DFT results

## FeIrCl$_6$ in P$\bar{3}$1c
r²SCAN+U+rVV10 results
mean Bader charge on iron atoms: 1.65 e
mean Bader charge on iridium atoms: 1.06 e
mean Bader charge on chlorine atoms: -0.45 e

## ScHf$_3$Ni$_4$ in Pm
r2SCAN results
mean Bader charge on scandium atoms: 1.53 e
mean Bader charge on hafnium atoms: 1.43 e
mean Bader charge on nickel atoms: -1.45 e